Calculated properties

When an O atom (neighbours Ga at 1.88 Å (which has 4 O), Ga at 1.92 Å (5 O), In at 2.11 Å (4 O); 3.41 Å from the defect) at an O vacancy (charge 0; the missing O was bonded to 2 In and 2 Zn; nearest metals In at 1.8 Å, In at 2.2 Å, Zn at 2.5 Å and Zn at 2.6 Å) in low-density amorphous InGaZnO4 (5.24 g/cm³) (broadened by 1 eV, energy scale aligned to the experimental peak of ZnO) is calculated with r²SCAN with a full core hole (remark: not checked against measurements; a learned potential made the glass), the absolute height of the 1st of 5 peaks in the oxygen K-edge absorption spectrum is 1.04 Mb, the peak absorption cross section at the oxygen K edge (2nd peak out of 5) is 1.03 Mb, the oxygen K-edge X-ray absorption cross section at peak 3 of 5 is 0.65 Mb, the σ_peak (O K-edge, peak 4 of 5) is 0.45 Mb and the σ_peak (O K-edge, peak 5 of 5) is 0.41 Mb.